Simulation summary

Formula  Case  Functional  Remark  Core-level Cu 2p3/2 binding energy (from the Fermi level, calibrated to one measured line) [eV]  Core-level Cu 2p3/2 binding-energy shift (relative to the substrate's own line) [eV]
pristine copper (111) substrate  surface Cu atom (bonded to 9 Cu, and to B of the adsorbate; level with the adsorbate-free surface's top heavy atom; one of 2 alike) beside intact adsorbed BCl2, adsorbate coverage of 1.14 per nm²  RPBE ΔSCF on r2SCAN+rVV10 geometries  its lab check passed, but had no case like this  933.02  0.21